Pt-Ag compound PtAg in #164, (10-11) surface, 9.3 Å film; HSE; density of states within about 0.2 eV of the Fermi energy 0.557 states/eV per atom
nickel germanide (Ni$_3$Ge) in #139, (100) surface, 3.6 Å film; r²SCAN (remark: doubtful); density of states within about 0.2 eV of the Fermi energy 1.090 states/eV per atom
Sr-Mg-Au-Ga compound SrMgAu$_2$Ga$_2$ in #164, (10-10) surface, 7.7 Å film; HSE (remark: doubtful); density of states within about 0.2 eV of the Fermi energy 0.467 states/eV per atom
Ni-Cu compound Ni$_3$Cu in #123, (110) surface, 3.5 Å film; r²SCAN; density of states within about 0.2 eV of the Fermi energy 1.200 states/eV per atom; spin polarization P close to the Fermi level -71.03 %; largest atomic spin magnetic moment 0.860 μB
NpAsS(100) slab in #129, 7.6 Å film; PBEsol+D3(BJ); density of states within about 0.2 eV of the Fermi energy 2.003 states/eV per atom; spin polarization P close to the Fermi level 88.38 %; largest atomic spin magnetic moment 3.360 μB
Zr-Ni-Zn-Al compound Zr$_2$Ni$_4$ZnAl in #164, (10-10) surface, 14.1 Å film; GGA-PBEsol; density of states within about 0.2 eV of the Fermi energy 0.650 states/eV per atom
Sc-Ti-Co compound ScTiCo$_2$ in #123, (110) surface, 4.2 Å film; GGA-PBEsol; density of states within about 0.2 eV of the Fermi energy 0.990 states/eV per atom; largest atomic spin magnetic moment 0.000 μB
Hf2Se in P63/mmc, (0001) surface, 12.2 Å film; MGGAC; density of states within about 0.2 eV of the Fermi energy 1.266 states/eV per atom
TiAg2Cu3Al4 in Cm, (010) surface, 6.2 Å film; r²SCAN+D3(BJ)-ATM; density of states within about 0.2 eV of the Fermi energy 0.442 states/eV per atom
zirconium nickel antimonide (Zr$_2$Ni$_2$Sb), (100) slab, about 10 Å thick (on the ordered crystal's own axes); r²SCAN; density of states within about 0.2 eV of the Fermi energy 0.643 states/eV per atom
Ti-Pd-In compound Ti$_2$Pd$_2$In, (100) slab, about 11 Å thick (on the ordered crystal's own axes), with Pt for the outermost Pd; HSE (remark: doubtful: the cells may be in different spin or electronic states, so their differences needn't come from the stated change); density of states within about 0.2 eV of the Fermi energy 0.414 states/eV per atom
Mg-Mn-Pd compound MgMnPd$_6$ in #107, (100) surface, 3.9 Å film; HSE; density of states within about 0.2 eV of the Fermi energy 0.328 states/eV per atom; spin polarization P close to the Fermi level -12.03 %; largest atomic spin magnetic moment 4.464 μB
Sc3BC3 in P4/mmm; r²SCAN; density of states within about 0.2 eV of the Fermi energy 0.262 states/eV per atom
Ta-Ru-Al compound Ta$_2$Ru$_3$Al in #123, (101) surface, 11.8 Å film; GGA-PBEsol; density of states within about 0.2 eV of the Fermi energy 0.622 states/eV per atom
Sc-Ru-Co compound Sc$_4$Ru$_3$Co in #139, (100) surface, 6.7 Å film; GGA-PBEsol; density of states within about 0.2 eV of the Fermi energy 1.173 states/eV per atom; spin polarization P close to the Fermi level -19.12 %; largest atomic spin magnetic moment 0.700 μB
Pt-Al compound PtAl$_3$ in #62, (100) surface, 10.2 Å film; mBEEF; density of states within about 0.2 eV of the Fermi energy 0.353 states/eV per atom
Sr-Ir-In compound SrIr$_2$In$_2$ in #129; TASK; density of states within about 0.2 eV of the Fermi energy 0.354 states/eV per atom
eta-AuSn$_4$(010) slab in #68, 17.6 Å film; HSEsol (remark: doubtful); density of states within about 0.2 eV of the Fermi energy 0.454 states/eV per atom
Nb-Ru compound Nb$_5$Ru in #123, (110) surface, 9.1 Å film; r²SCAN+D3(BJ); density of states within about 0.2 eV of the Fermi energy 1.064 states/eV per atom
NbFeNi2 in I4/mmm, (100) surface, 9.0 Å film; optB86b-vdW; density of states within about 0.2 eV of the Fermi energy 0.984 states/eV per atom; spin polarization P close to the Fermi level -29.52 %; largest atomic spin magnetic moment 2.672 μB
tin arsenide(100) slab in #107, 7.9 Å film; r²SCAN; density of states within about 0.2 eV of the Fermi energy 0.441 states/eV per atom
silver tin antimonide (AgSn$_5$Sb$_4$) in #139; BEEF-vdW; density of states within about 0.2 eV of the Fermi energy 0.554 states/eV per atom
Ca-Mg-Sn compound CaMg$_5$Sn$_6$, (010) slab, about 14 Å thick ({110} on the underlying tetragonal axes), with Zn for the outermost Mg; HSE03 (remark: doubtful); density of states within about 0.2 eV of the Fermi energy 0.351 states/eV per atom
niobium chromium nitride (Nb$_4$CrN$_5$) in #87, (001) surface, 4.3 Å film; r²SCAN; density of states within about 0.2 eV of the Fermi energy 0.381 states/eV per atom; spin polarization P close to the Fermi level -4.19 %; largest atomic spin magnetic moment 3.102 μB
rhodium silicide (Rh$_3$Si) in #140, (101) surface, 8.6 Å film; MS1; density of states within about 0.2 eV of the Fermi energy 0.803 states/eV per atom
PdNi$_3$GeSi(11-20) slab in #156, 4.0 Å film; HSEsol; density of states within about 0.2 eV of the Fermi energy 0.657 states/eV per atom
Ta-V compound Ta$_7$V$_6$ in #166, (10-11) surface, 4.3 Å film; r²SCAN+rVV10; density of states within about 0.2 eV of the Fermi energy 1.503 states/eV per atom
calcium iridium phosphide (CaIrP), (100) slab, about 8 Å thick (on the ordered crystal's own axes); DFT-LDA; density of states within about 0.2 eV of the Fermi energy 0.446 states/eV per atom
La-Ir-Pt-Sn compound La$_3$Ir$_2$PtSn$_3$ in #189, (10-10) surface, 6.5 Å film; HSE; density of states within about 0.2 eV of the Fermi energy 0.454 states/eV per atom
bcc sodium; r²SCAN; density of states within about 0.2 eV of the Fermi energy 0.442 states/eV per atom; mean Fermi velocity ⟨v$_F$⟩ 11.21 10⁵ m/s
BaMg2Ag2Ga2 in R-3m; HSE; density of states within about 0.2 eV of the Fermi energy 0.452 states/eV per atom
Ti-Pt-Ni-Al compound Ti$_2$PtNiAl$_2$ in #187; SOGGA; density of states within about 0.2 eV of the Fermi energy 0.802 states/eV per atom